Simulation summary

[SevenNet-0 (machine-learned potential)] ZnHg3S4 in #160: elastic constant C44 = 11.71 GPa, Poisson's ratio (Hill average) = 0.375, longitudinal speed of sound in a polycrystal = 3.243 km/s, transverse speed of sound in a polycrystal = 1.452 km/s, elastic Debye temperature = 166.2 K
[PET-OMat-S (machine-learned potential)] Nb5As2P3 in #187: elastic constant C44 = 167.1 GPa, Poisson's ratio (Hill average) = 0.243, longitudinal speed of sound in a polycrystal = 6.755 km/s, transverse speed of sound in a polycrystal = 3.933 km/s, elastic Debye temperature = 507.1 K
[MACE-MPA-0 (machine-learned potential)] MoNb2Zr3N6 in #156: elastic constant C44 = 84.00 GPa, Poisson's ratio (Hill average) = 0.309, longitudinal speed of sound in a polycrystal = 7.441 km/s, transverse speed of sound in a polycrystal = 3.909 km/s, elastic Debye temperature = 578.0 K
[HSE06] CdAl2 in Fm-3m: elastic constant C44 = 18.00 GPa, Poisson's ratio (Hill average) = 0.442
[PET-OMAD-S+D3(BJ) (machine-learned potential)] SnCdAg2Te4 in #121: elastic constant C44 = 17.52 GPa, Poisson's ratio (Hill average) = 0.384, longitudinal speed of sound in a polycrystal = 3.232 km/s, transverse speed of sound in a polycrystal = 1.404 km/s, elastic Debye temperature = 149.2 K
[SevenNet-0 (machine-learned potential)] CuAg2AsSe4 in #82: elastic constant C44 = 8.97 GPa, Poisson's ratio (Hill average) = 0.427, longitudinal speed of sound in a polycrystal = 3.181 km/s, transverse speed of sound in a polycrystal = 1.135 km/s, elastic Debye temperature = 130.9 K
[PET-MAD-S 1.6 (machine-learned potential)] AlGa3In2N6 in #156: elastic constant C44 = 70.76 GPa, Poisson's ratio (Hill average) = 0.285, Vickers hardness (empirical estimate) = 13.05 GPa, longitudinal speed of sound in a polycrystal = 6.886 km/s, transverse speed of sound in a polycrystal = 3.776 km/s, elastic Debye temperature = 539.3 K
[MACE-MPA-0+D3(BJ) (machine-learned potential)] Lu2SSeH2 in #164: elastic constant C44 = 77.68 GPa, Poisson's ratio (Hill average) = 0.194, longitudinal speed of sound in a polycrystal = 4.781 km/s, transverse speed of sound in a polycrystal = 2.946 km/s, elastic Debye temperature = 396.1 K
[HSE06] InCu2Ta in #225: elastic constant C44 = 77.18 GPa, Poisson's ratio (Hill average) = 0.344, longitudinal speed of sound in a polycrystal = 4.411 km/s, transverse speed of sound in a polycrystal = 2.151 km/s, elastic Debye temperature = 289.1 K
[LDA] GaCoGe in #216: elastic constant C44 = 52.92 GPa, Poisson's ratio (Hill average) = 0.359, longitudinal speed of sound in a polycrystal = 5.261 km/s, transverse speed of sound in a polycrystal = 2.470 km/s, elastic Debye temperature = 342.6 K
[PBEsol] Na3Cs3As2 in #166: elastic constant C44 = 6.04 GPa, Poisson's ratio (Hill average) = 0.334, longitudinal speed of sound in a polycrystal = 2.331 km/s, transverse speed of sound in a polycrystal = 1.164 km/s, elastic Debye temperature = 114.6 K
[PET-OMat-S (machine-learned potential)] GeSi9 in #160: elastic constant C44 = 52.92 GPa, Poisson's ratio (Hill average) = 0.216, Vickers hardness (empirical estimate) = 8.889 GPa, longitudinal speed of sound in a polycrystal = 7.891 km/s, transverse speed of sound in a polycrystal = 4.749 km/s, elastic Debye temperature = 569.5 K